Simulation summary

crystal  system  functional  remark  result
bare Si(100) slab with p(2×2) dimer buckling  C atom (bonded to 2 H, N and C; C-N 1.46 Å, C-C 1.53 Å; one of 2 alike) of intact adsorbed Hf(NEtMe)4, 0.42 nm⁻² coverage  r2SCAN ΔSCF on r2SCAN+rVV10 geometries  not checked against measurements  C 1s core-level shift with respect to C bound to 2 H, N and C in gaseous TEMAH -0.23 eV; initial-state core-level binding-energy shift of C 1s relative to C bonded to 2 H, N and C in TEMAH gas 1.14 eV; final-state relaxation contribution to the C 1s XPS shift relative to C bonded to 2 H, N and C in the gas-phase Hf(NEtMe)4 molecule -1.37 eV
AlCl2I* → AlCl2* + I* step on the (001) face of Al/Cu-terminated η2-CuAl, indexed with b < c < a  -  r2SCAN+rVV10//rev-vdW-DF2  this method puts whole depositions too far uphill  surface reaction energy ΔE, each adsorbate in its own cell 0.08 eV
isolated Re adatom on Pt(111)  adsorption only, no surface reaction  PBEsol  the same calculation in r2SCAN+rVV10 missed its lab check  adsorption energy relative to the isolated gas-phase atom (positive = exothermic) 5.79 eV
Co atom inserted into amorphous HfAl2O5  charge 0 e, most stable site in each amorphous cell, cell-averaged  r2SCAN  a learned potential made the glass  q_Bader(Co) 0.36 e; net spin moment 1 μ_B